Calculated properties

Compound; Space group; Case; Theory; Remark; Result
Ca4Ru6O19; I23; -; r2SCAN and HSE06; signs depend on the cell's orientation; piezoelectric coefficient d14 -25.9 pC/N
Na2TeO4; Pbcn; electrons; r2SCAN + SOC; -; "maximum power factor per unit relaxation time (PF/τ) at room temperature 3.1 ×10¹⁰ W/(m K² s); maximum power factor per unit relaxation time (PF/τ) at 600 K 8.6 ×10¹⁰ W/(m K² s); maximum power factor per unit relaxation time (PF/τ) at 900 K 14 ×10¹⁰ W/(m K² s)"